[transition-state theory on optB88-vdW//r2SCAN+rVV10] bare cubic TaN(100), distorted, reaction C4H10O3P* + H2O → BuPO3H2 + OH* at a full inhibitor layer of butylphosphonic acid (bound by BuPO3H2 → PC4H10O3* + ½ H2; 5.2 per nm²), 1.54 nm² cell, gas at 10 Pa (remark: r2SCAN+rVV10 missed its lab check on layers' densities and losses; a structure isn't fully relaxed; its electronic state is in doubt; other bonds change too; the ideal slab's distortion is peculiar to this cell; the reference surface relaxed to a lower form): log10 of the net rate per site in s⁻¹, ignoring competing reactions (150 °C) = -22.5, log10 of the net rate per site in s⁻¹, ignoring competing reactions (250 °C) = -16.3, log10 of the net rate per site in s⁻¹, ignoring competing reactions (350 °C) = -12.1, log10 of the net rate per site in s⁻¹, ignoring competing reactions (450 °C) = -9.1
[transition-state theory on r2SCAN+rVV10] TiN(111) capped by 1 ML O in the next-layer N positions, with one in three O bearing H, reaction Mo(C6H6)2 → Mo(C6H6)* + C6H6, 0.93 nm² supercell, gas pressure 10 Pa (remark: not checked against measurements; a structure isn't fully relaxed): Arrhenius activation energy of desorption of the gaseous product (250 °C) = 0.35 eV, log10 of the prefactor of desorption of the gaseous product in s⁻¹ (250 °C) = 15.8, log10 of the rate constant of desorption of the gaseous product in s⁻¹ (250 °C) = 12.4
[transition-state theory on optB88-vdW//r2SCAN+rVV10] clean Ru(0001) surface, reaction Hf(NMe2)4 → C8H23HfN4* + H* (by C-H scission; Hf(NMe2)4 = tetrakis(dimethylamido)hafnium) at a full inhibitor layer of CF3C2H4SH (bound by CF3C2H4SH → C3H4SF3* + ½ H2; 5.7 per nm²), less one molecule per cell,, 1.57 nm² supercell, gas pressure 10 Pa (remark: not checked against measurements; a product has no bond to the surface, and might desorb; an unconfirmed saddle; assumes that the H is carried off; the reference layer relaxed to a lower form; with estimated vibrations): log10 of the net rate per site in s⁻¹, ignoring competing reactions (150 °C) = -16.8, log10 of the net rate per site in s⁻¹, ignoring competing reactions (250 °C) = -14.8, log10 of the net rate per site in s⁻¹, ignoring competing reactions (350 °C) = -13.5
[r2SCAN+rVV10] clean W(110) surface, reaction Hf(NMe2)4 → Hf(NMe2)3* + NMe2* (Hf(NMe2)4 = tetrakis(dimethylamido)hafnium) at a full inhibitor layer of diethyl disulfide (bound by Et2S2 → 2 C2H5S*; 2.7 per nm²), simulation cell cross-section 1.48 nm² (remark: the inhibitors move aside, over an unknown barrier): reacting Hf-N distance at the transition state = 2.87 Å, reacting N-W distance at the transition state = 2.15 Å